ωB97M-V/SMD//B3LYP-D4 gives Si–O scission by 2 HF(aq) in the Si(OH)3-OSiH3 cluster representing SiO2 (microsolvated by 3 additional H2O, c(preassociated etchant) = 1 mol/L, associative path) (remark: this method missed its lab check) a Gibbs energy of the reactant complex relative to the separated reactants (25 °C) of 21.9 kJ/mol, a Gibbs energy of the first transition state relative to the separated reactants (Si-F forms and H transfer, 25 °C) of 57.1 kJ/mol, a Gibbs energy of the first intermediate relative to the separated reactants (adduct, 25 °C) of 43.0 kJ/mol, a Gibbs energy of the second transition state relative to the separated reactants (3 H transfers, 25 °C) of 48.8 kJ/mol, a Gibbs energy of the second intermediate relative to the separated reactants (adduct, 25 °C) of 40.9 kJ/mol and a Gibbs energy of the product complex relative to the separated reactants (25 °C) of 11.0 kJ/mol.
ωB97M-V/C-PCM//B3LYP-D4 gives the aqueous scission of the gallium–oxygen bond in GaF2(H2O)-OGa(OH)2(H2O) (a molecular model for Ga2O3) by HF in the presence of H3O⁺ (3 more waters included explicitly, 1 mol dm⁻³ etchant with its components already associated, metal first takes up the new ligand) (remark: this method missed its lab check; includes the metal's uptake of water; the metal may hold too few waters; forms with a further bridge, which can be much lower, were left out) a Gibbs energy of the reactant complex relative to the separated reactants (25 °C) of -23.3 kJ/mol, a Gibbs energy of the first transition state relative to the separated reactants (Ga-F forms and H transfer, 25 °C) of 0.7 kJ/mol, a Gibbs energy of the intermediate relative to the separated reactants (with the bond whole and a new group other than water on the metal, 25 °C) of -58.1 kJ/mol, a Gibbs energy of the second transition state relative to the separated reactants (Ga-O breaks, 25 °C) of -12.1 kJ/mol and a Gibbs energy of the product complex relative to the separated reactants (25 °C) of -40.4 kJ/mol.
r²SCAN-D4/SMD//B3LYP-D4 predicts that the scission of the Si-N bond of Si(OH)3-NHSiH3 (a Si3N4 model cluster) by NH2O⁻ in aqueous solution (3 additional explicit water molecules, 1 M etchant, associative mechanism) (remark: this method missed its lab check) has a Gibbs energy of the reactant complex relative to the separated reactants (25 °C) of -22.5 kJ/mol, a Gibbs energy of the first transition state relative to the separated reactants (Si-O forms, 25 °C) of 16.5 kJ/mol, a Gibbs energy of the first intermediate relative to the separated reactants (adduct, 25 °C) of -4.2 kJ/mol, a Gibbs energy of the second transition state relative to the separated reactants (H transfer, 25 °C) of 27.7 kJ/mol, a Gibbs energy of the second intermediate relative to the separated reactants (adduct, 25 °C) of 26.3 kJ/mol and a Gibbs energy of the product complex relative to the separated reactants (25 °C) of -37.4 kJ/mol.
ωB97M-V/SMD//B3LYP-D4 gives the aqueous SiF3-SnH3 + OH⁻ reaction (Si–Sn cleavage, SiGeSn cluster model) (3 additional explicit water molecules, 1 M etchant, associative mechanism) (remark: this method missed its lab check) a Gibbs energy of the reactant complex relative to the separated reactants (25 °C) of 35.8 kJ/mol, a Gibbs energy of the first intermediate relative to the separated reactants (adduct, 25 °C) of -68.1 kJ/mol, a Gibbs energy of the second transition state relative to the separated reactants (Si-Sn breaks, 25 °C) of -49.6 kJ/mol, a Gibbs energy of the second intermediate relative to the separated reactants (with the bond broken and a new group on the center, 25 °C) of -69.5 kJ/mol, a Gibbs energy of the third transition state relative to the separated reactants (Si-O forms, 25 °C) of -66.0 kJ/mol and a Gibbs energy of the third intermediate relative to the separated reactants (with the bond broken and a new group on the center, 25 °C) of -77.9 kJ/mol.
PBE0-D3(BJ)/SMD//B3LYP-D4 gives the Si(SiH3)2(OH)-SiH3 + ClO⁻ reaction in water (Si–Si bond oxidation, silicon cluster model) (reactants plus 3 explicit H2O, etchant conc. 1 M, multistep oxidative route) (remark: this method missed its lab check) a Gibbs energy of the reactant complex relative to the separated reactants (25 °C) of 13.0 kJ/mol, a Gibbs energy of the first transition state relative to the separated reactants (Si-O forms, 25 °C) of 40.5 kJ/mol, a Gibbs energy of the intermediate relative to the separated reactants (with the bond whole, 25 °C) of 30.7 kJ/mol, a Gibbs energy of the second transition state relative to the separated reactants (Si-O forms, Si-Si breaks and O-Cl breaks, 25 °C) of 36.6 kJ/mol and a Gibbs energy of the product complex relative to the separated reactants (25 °C) of -454.2 kJ/mol.
r²SCAN-D4/SMD//B3LYP-D4 gives the aqueous cleavage of the Sb-O bond of Sb(OH)2-OSb(OH)2 (a cluster model of the native oxide of a III-V compound of Sb) by F⁻ (3 additional explicit water molecules, 1 M etchant, associative mechanism) (remark: this method missed its lab check) a Gibbs energy of the reactant complex relative to the separated reactants (25 °C) of 18.7 kJ/mol, a Gibbs energy of the first transition state relative to the separated reactants (Sb-F forms, 25 °C) of 21.1 kJ/mol, a Gibbs energy of the first intermediate relative to the separated reactants (adduct, 25 °C) of 12.4 kJ/mol, a Gibbs energy of the second transition state relative to the separated reactants (2 H transfers, 25 °C) of 42.3 kJ/mol, a Gibbs energy of the second intermediate relative to the separated reactants (adduct, 25 °C) of 41.8 kJ/mol and a Gibbs energy of the third transition state relative to the separated reactants (H transfer, 25 °C) of 42.0 kJ/mol.
LC-ωPBE-D3(BJ)/SMD//B3LYP-D4 gives the aqueous cleavage of the Hf-O bond of Hf(OH)3-OAl(OH)2(H2O) (a cluster model of doped or mixed HfO2) by HF (3 additional explicit waters, etchant concentration 1 mol/L, via initial coordination of the entering group to the metal) (remark: this method missed its lab check; includes the metal's uptake of water; the metal may hold too few waters; forms with a further bridge, which can be much lower, were left out) a Gibbs energy of the reactant complex relative to the separated reactants (25 °C) of -83.3 kJ/mol, a Gibbs energy of the first transition state relative to the separated reactants (Hf-F forms, 25 °C) of -39.4 kJ/mol, a Gibbs energy of the intermediate relative to the separated reactants (with the bond whole and a new group other than water on the metal, 25 °C) of -117.0 kJ/mol, a Gibbs energy of the second transition state relative to the separated reactants (Hf-O breaks, 25 °C) of -62.7 kJ/mol and a Gibbs energy of the product complex relative to the separated reactants (25 °C) of -113.9 kJ/mol.
r²SCAN-D4/SMD//B3LYP-D4 predicts that the Si-Si bond-breaking attack of HF2⁻(aq) on the SiH(SiH3)(OH)-SiH3 cluster model of silicon (3 additional explicit water molecules, 1 M etchant, associative mechanism) (remark: this method missed its lab check) has a Gibbs energy of the reactant complex relative to the separated reactants (25 °C) of 13.8 kJ/mol, a Gibbs energy of the first transition state relative to the separated reactants (Si-F forms and 2 H transfers, 25 °C) of 46.9 kJ/mol, a Gibbs energy of the first intermediate relative to the separated reactants (adduct, 25 °C) of 35.7 kJ/mol, a Gibbs energy of the second transition state relative to the separated reactants (Si-Si breaks, 25 °C) of 59.3 kJ/mol, a Gibbs energy of the second intermediate relative to the separated reactants (with the bond broken and a new group on the center, 25 °C) of 56.2 kJ/mol and a Gibbs energy of the third transition state relative to the separated reactants (2 H transfers, 25 °C) of 52.3 kJ/mol.
DLPNO-CCSD(T)/CBS//B3LYP-D4 plus ωB97M-V/SMD solvation predicts that the aqueous reaction of HF with BF2-OSi(OH)3 (a model cluster for borosilicate glass) that breaks the B–O bond (3 additional explicit water molecules, 1 M etchant, associative mechanism) (remark: this method missed its lab check) has a Gibbs energy of the reactant complex relative to the separated reactants (25 °C) of 15.4 kJ/mol, a Gibbs energy of the intermediate relative to the separated reactants (adduct, 25 °C) of -39.0 kJ/mol and a Gibbs energy of the product complex relative to the separated reactants (25 °C) of -31.3 kJ/mol.
ωB97M-V/C-PCM//B3LYP-D4 gives the aqueous cleavage of the Si-O bond of Si(OSiH3)(OH)2-OSiH3 (a cluster model of SiO2) by water (helped by H2PO4⁻) (3 further explicit waters, etchant at 1 mol/L, associative path) (remark: this method missed its lab check) a Gibbs energy of the reactant complex relative to the separated reactants (25 °C) of 9.6 kJ/mol, a Gibbs energy of the first transition state relative to the separated reactants (Si-O forms, 25 °C) of 58.8 kJ/mol, a Gibbs energy of the first intermediate relative to the separated reactants (adduct, 25 °C) of 48.7 kJ/mol, a Gibbs energy of the second intermediate relative to the separated reactants (adduct, 25 °C) of 46.7 kJ/mol, a Gibbs energy of the third transition state relative to the separated reactants (Si-O breaks and H transfer, 25 °C) of 54.0 kJ/mol and a Gibbs energy of the product complex relative to the separated reactants (25 °C) of 22.9 kJ/mol.
r²SCAN-D4/SMD//B3LYP-D4 gives acid hydrolysis of the Si–N bond in the SiCN cluster model Si(OH)3-NHSi(CH3)3 by aqueous H3O⁺ (3 additional explicit water molecules, 1 M etchant, associative mechanism) (remark: this method missed its lab check) a Gibbs energy of the reactant complex relative to the separated reactants (25 °C) of -1.9 kJ/mol, a Gibbs energy of the intermediate relative to the separated reactants (adduct, 25 °C) of 11.5 kJ/mol, a Gibbs energy of the second transition state relative to the separated reactants (Si-N breaks and 2 H transfers, 25 °C) of 30.6 kJ/mol and a Gibbs energy of the product complex relative to the separated reactants (25 °C) of -61.4 kJ/mol.
PBE0-D3(BJ)/SMD//B3LYP-D4 gives aqueous-phase silicon–oxygen bond scission by HF with H3O⁺ participation in silicon oxynitride modeled as the Si(NHSiH3)(OSiH3)(OH)-OSiH3 cluster (microsolvated by 3 additional H2O, c(preassociated etchant) = 1 mol/L, associative path) (remark: this method missed its lab check) a Gibbs energy of the reactant complex relative to the separated reactants (25 °C) of 13.7 kJ/mol, a Gibbs energy of the first transition state relative to the separated reactants (Si-F forms and H transfer, 25 °C) of 36.8 kJ/mol, a Gibbs energy of the intermediate relative to the separated reactants (adduct, 25 °C) of -2.0 kJ/mol, a Gibbs energy of the second transition state relative to the separated reactants (Si-O breaks and H transfer, 25 °C) of 41.4 kJ/mol and a Gibbs energy of the product complex relative to the separated reactants (25 °C) of 12.6 kJ/mol.
LC-ωPBE-D3(BJ)/SMD//B3LYP-D4 gives NH3-assisted hydrolysis of the Ge–Ge bond in the germanium cluster model GeH2(GeH3)-GeH3 in aqueous solution (direct reaction in 1 M etchant without forming an adduct, 3 extra explicit solvent waters) (remark: this method missed its lab check) a Gibbs energy of the reactant complex relative to the separated reactants (25 °C) of 26.1 kJ/mol, a Gibbs energy of the intermediate relative to the separated reactants (with the bond broken and a new group on the center, 25 °C) of 129.0 kJ/mol, a Gibbs energy of the second transition state relative to the separated reactants (H transfer, 25 °C) of 145.5 kJ/mol and a Gibbs energy of the product complex relative to the separated reactants (25 °C) of 40.2 kJ/mol.
r²SCAN-D4/SMD//B3LYP-D4 predicts that silicon–hydrogen bond hydrolysis in SiHF2-H by liquid water (associative mechanism, in pure water, 3 extra water molecules treated explicitly) (remark: this method missed its lab check) has a Gibbs energy of the reactant complex relative to the separated reactants (25 °C) of 26.1 kJ/mol, a Gibbs energy of the first transition state relative to the separated reactants (Si-O forms and H transfer, 25 °C) of 45.4 kJ/mol, a Gibbs energy of the second transition state relative to the separated reactants (Si-H breaks and H transfer, 25 °C) of 42.0 kJ/mol and a Gibbs energy of the product complex relative to the separated reactants (25 °C) of -89.3 kJ/mol.
LC-ωPBE-D3(BJ)/SMD//B3LYP-D4 gives the aqueous cleavage of the Si-C bond of Si(OH)3-CH2SiH3 (a cluster model of SiC or SiCO) by acid hydrolysis with H3O⁺ (no further explicit waters, etchant at 1 mol/L, direct path with no adduct) (remark: this method missed its lab check; with so few waters the separated reactants lie too high, so the etchant seems too reactive) a Gibbs energy of the reactant complex relative to the separated reactants (25 °C) of -7.9 kJ/mol, a Gibbs energy of the first transition state relative to the separated reactants (H transfer, 25 °C) of 114.2 kJ/mol, a Gibbs energy of the intermediate relative to the separated reactants (with the bond whole, 25 °C) of 82.4 kJ/mol, a Gibbs energy of the second transition state relative to the separated reactants (Si-O forms and Si-C breaks, 25 °C) of 93.9 kJ/mol and a Gibbs energy of the product complex relative to the separated reactants (25 °C) of -28.4 kJ/mol.
LC-ωPBE-D3(BJ)/SMD//B3LYP-D4 predicts that the aqueous TaO(OH)2-OTaO(OH)2 + OH⁻ reaction (Ta–O cleavage, Ta2O5 cluster model) (3 additional explicit water molecules, 1 M etchant, hydrolysis) (remark: this method missed its lab check; includes the metal's uptake of water; the metal may hold too few waters; forms with a further bridge, which can be much lower, were left out) has a Gibbs energy of the reactant complex relative to the separated reactants (25 °C) of -119.0 kJ/mol, a Gibbs energy of the transition state relative to the separated reactants (Ta-O breaks, 25 °C) of -40.3 kJ/mol and a Gibbs energy of the product complex relative to the separated reactants (25 °C) of -58.0 kJ/mol.